Computed values

According to r²SCAN+rVV10, orthorhombic AuAlSe₂ (Ibam, orthorhombic) has a max. phonon frequency of 442 1/cm, a mean vibrational frequency of 174 1/cm, a Debye temperature from the mean phonon frequency of 333 K, a maximum phonon gap width Δω_max of 49 1/cm, a zero-point energy of 32.3 meV atom⁻¹ and a specific heat at constant volume at 298 K of 0.241 J/g·K.